DFT results

Task: estimate the DD-RSH-CAM result for interstitial Pt in β-Si3N4 [P63/m] (remark: further charges may be stable).
Answer: E(3+/2+) - E_VBM 0.12 eV, E_CBM - E(3+/2+) 6.79 eV, E(2+/+) - E_VBM 1.36 eV, E_CBM - E(2+/+) 5.55 eV, E(+/0) - E_VBM 2.65 eV and E_CBM - E(+/0) 4.26 eV

Q: What does r2SCAN+rVV10 with HSE06 band edges give for the Se vacancy (V_Se) in La₁₀Se₁₉ [#86] (Wyckoff position 8g (0.07, 0.61, 0.75)) (remark: further charges may be stable)?
A: The E(2+/0) - E_VBM is 0.23 eV, the E_CBM - E(2+/0) is 0.82 eV, the E(0/2-) - E_VBM is 0.97 eV and the E_CBM - E(0/2-) is 0.08 eV.

Q: What does r2SCAN with HSE06 band edges give for a C dopant on an O site (C_O) in BaZnTe₂O₇ [#40] (4b position, fractional coordinates 0.25, 0.48, 0.97) (remark: further charges may be stable)?
A: The E(4+/3+) - E_VBM is 1.36 eV, the E_CBM - E(4+/3+) is 2.21 eV, the E(3+/2+) - E_VBM is 1.45 eV, the E_CBM - E(3+/2+) is 2.13 eV, the E(2+/0) - E_VBM is 2.25 eV and the E_CBM - E(2+/0) is 1.32 eV.

Q: What does r2SCAN with HSE06 band edges give for a N dopant on a Ge site (N_Ge) in Ga₂GeSe [#122]?
A: The E(+/-) - E_VBM is 0.97 eV and the E_CBM - E(+/-) is 0.22 eV.

Q: What does PBE0 give for the F-O pair (F_O–Oᵢ) in hexagonal lanthanum oxide [#164] (remark: the host may rearrange around F_O–O_i(+1); F_O–O_i(-1) has rearranged away from the named sites)?
A: The E(+/-) - E_VBM is 2.04 eV.

Q: What does HSE give for a Co dopant on a Zr site (Co_Zr) in Ca₂ZrO₄ [#55] (remark: further charges may be stable)?
A: The E(+/0) - E_VBM is 0.69 eV, the E_CBM - E(+/0) is 4.77 eV, the E(0/-) - E_VBM is 1.16 eV, the E_CBM - E(0/-) is 4.31 eV, the E(-/2-) - E_VBM is 2.69 eV and the E_CBM - E(-/2-) is 2.78 eV.

Task: estimate the DD-RSH-CAM result for a Ru dopant on a Zr site (Ru_Zr) in zirconia [#137] (remark: further charges may be stable).
Answer: E(-/2-) - E_VBM 4.64 eV, E_CBM - E(-/2-) 2.02 eV, E(2-/4-) - E_VBM 4.91 eV and E_CBM - E(2-/4-) 1.75 eV

Task: estimate the r2SCAN+rVV10 with HSE06 band edges result for a F dopant on a Se site (F_Se) in 1T-hafnium diselenide.
Answer: E(+/0) - E_VBM 1.14 eV and E_CBM - E(+/0) 0.01 eV

Q: What does r²SCAN give for Si on Ga's site next to a vacancy of O in β-Ga2O3 [C2/m] (remark: Si_Ga–v_O(+3) has rearranged away from the named sites)?
A: The E(3+/+) - E_VBM is 2.07 eV.

Q: What does r2SCAN with HSE06 band edges give for a Mo-on-Mg antisite (Mo_Mg) in MgMoO₄·H₂O [#2]?
A: The E(3+/2+) - E_VBM is 1.55 eV, the E_CBM - E(3+/2+) is 4.14 eV, the E(2+/+) - E_VBM is 2.53 eV, the E_CBM - E(2+/+) is 3.16 eV, the E(+/0) - E_VBM is 4.60 eV and the E_CBM - E(+/0) is 1.09 eV.

Q: What does HSE give for a Ta dopant on a Hf site (Ta_Hf) in Ba₃HfF₁₀ [#63]?
A: The E(+/0) - E_VBM is 5.94 eV, the E_CBM - E(+/0) is 3.01 eV, the E(0/-) - E_VBM is 8.53 eV and the E_CBM - E(0/-) is 0.43 eV.

Q: What does r2SCAN+rVV10 with HSE06 band edges give for a N dopant on a Te site (N_Te) in Cd₂ZnTe₃ [#9] (4a site at (0.12, 0.43, 0.36))?
A: The E(0/-) - E_VBM is 0.05 eV and the E_CBM - E(0/-) is 1.71 eV.